First-principles data

[the bands' velocities (r²SCAN, with PBEsol's spin-orbit correction)] Zr2AsTe (P63/mmc), spin-orbit: if heavy: plasma energy in r2SCAN, with any correction for spin-orbit coupling = 3.83 eV
[the bands' velocities (r²SCAN, with PBEsol's spin-orbit correction)] Y₅Sb₄Se (I4/m, tetragonal), spin-orbit: if heavy: plasma energy in r2SCAN, with any correction for spin-orbit coupling = 3.23 eV